compound; space group; case; method; remark; harmonic average of the effective mass of holes over crystal directions [m_0]
ordered Cs0.5Na0.5Br; P4/nmm; at the lattice parameters of CsAgBr2; PBEsol+D3(BJ); -; 0.996
LiCa2AgCl6; R3; 2 GPa; LAK; doubtful; 3.989
BiPTe2S4; P1; 2 GPa; TASK; doubtful: the cells may differ in a second way, such as a distortion that only some of them made, so their differences needn't come from the stated change; 0.488
K7In5Sb4O16; P2; -; DFT (PBEsol); doubtful; 1.014